{"formula": "Cd₃Hg₂Se₂Te₈Zn₅", "sg": "Pm", "xc": "LDA", "remark": "doubtful: it includes the strain energy of another functional's geometry", "energy of mixing from Cd4HgSeTe4 and Zn4HgSeTe4 in the R3m structure [meV/atom]": 3.451}
{"formula": "Zn3CdHgSeTe4", "sg": "Pm", "xc": "r2SCAN", "remark": "doubtful: it includes the strain energy of another functional's geometry", "energy of mixing from Cd4HgSeTe4 and Zn4HgSeTe4 in the R3m structure [meV/atom]": 14.39}